DFT results

GGA-PBE run on ordered SnS0.5Se0.5 [R-3m], ε_biax = -3% in the (10-10) plane, all other strains zero (remark: without LO-TO splitting) finished: highest-frequency Γ mode without LO–TO splitting = 191 cm^-1
LAK run on Pd2Pt2GeSi3 [Pm] finished: average DOS within approximately ±0.4 eV of the Fermi level = 0.242 states/eV per atom
MACE-MPA-0 (machine-learned potential) run on NbCu3Se2S2 [Cmm2], ε_biax = -1% in the (001) plane finished: energy relative to the unstrained structure = 1.299 meV atom⁻¹, ⟨σ∥⟩ (tension positive) = -0.945 GPa
r²SCAN run on In2ScAlO6 [P4/mmm] (remark: doubtful: it includes the strain energy of another functional's geometry) finished: formation enthalpy = -2.00 eV per atom
MACE-MPA-0 (machine-learned potential) run on W-Ru-Al compound WRu2Al [Fm-3m] (remark: without LO-TO splitting) finished: highest-frequency Γ mode without LO–TO splitting = 303 cm^-1
PBE+D3(BJ) run on Sn2S3Se [P3m1] finished: me* = 0.34 m_0
LDA run on fluorite-type cobalt disilicide finished: average DOS within approximately ±0.2 eV of the Fermi level = 0.333 states/eV per atom, Fermi velocity averaged over the Fermi surface = 7.622 10⁵ m/s
PET-OMAD-S (machine-learned potential) run on D8m pentatungsten trisilicide, under uniaxial strain of +2% in the [001] direction, other dimensions fixed finished: energy relative to the unstrained structure = 6.632 meV atom⁻¹, uniaxial stress σ (positive in tension) = 7.202 GPa
PET-MAD-S 1.6 (machine-learned potential) run on Au3Se2 [P-421m] finished: minimum optical phonon frequency ω_min at the Γ point (imaginary modes negative) = -27.76 cm^-1
GGA-PBE run on alpha-bismuth ferrite, ε_biax = +2% in the (0001) plane finished: strain along the (0001) plane normal = -1.261 %
PET-MAD-S 1.6 (machine-learned potential) run on TiMoSi4 (titanium molybdenum silicide) [Amm2] finished: mean atomic volume = 13.8 A^3/atom
GGA-PBE run on V2O2ClBr, atomically thin sheet, strained +1.6% along both in-plane axes (remark: doubtful) finished: work function φ = 5.12 eV